First-principles data

rhombohedral RuCo3Ge3Si in R3 | vdW-DF2 | average DOS within approximately ±0.4 eV of the Fermi level: 0.607 states/eV per atom | spin polarisation in the vicinity of the Fermi level: -19.22 % | max. atomic spin moment ms: 0.279 μ_B
tetragonal Rh2AgSi in P4/mmm, aluminum on the silicon site, site fraction 1/8 | SOGGA11 | average DOS within approximately ±0.4 eV of the Fermi level: 0.515 states/eV per atom
FeCo2Ni in R3m | optB88-vdW | average DOS within approximately ±0.4 eV of the Fermi level: 1.150 states/eV per atom | spin polarisation in the vicinity of the Fermi level: -43.21 % | max. atomic spin moment ms: 2.397 μ_B
tetragonal VCr2Mn3 in P4/mmm | rVV10 | average DOS within approximately ±0.4 eV of the Fermi level: 1.351 states/eV per atom
1T-SiTe2 in P-3m1 | HSE06+D3(BJ) | average DOS within approximately ±0.4 eV of the Fermi level: 0.311 states/eV per atom
rhombohedral CaPtAl2 in R3m | vdW-DF3-opt2 | average DOS within approximately ±0.4 eV of the Fermi level: 0.415 states/eV per atom
tetragonal Mg6InAl in P4/mmm | HISS | average DOS within approximately ±0.4 eV of the Fermi level: 0.354 states/eV per atom
monoclinic ScNbFeSi2 in C2/m | HSE06 | average DOS within approximately ±0.4 eV of the Fermi level: 0.497 states/eV per atom